Calculated properties

heavily doped CdTe (F-43m) with 3.12% substitution of Te by As ([As] = 4.5×10²⁰ cm⁻³), periodically repeated neutral impurity, at the pure host's r2SCAN+rVV10 lattice constants, SOC not included / TASK on r²SCAN geometries (remark: not checked against measurements) / dopant scattering potential for holes (rms matrix element times cell volume, between states 0.48 Å⁻¹ apart and 0.18 eV from the band edge) 84 eV Å³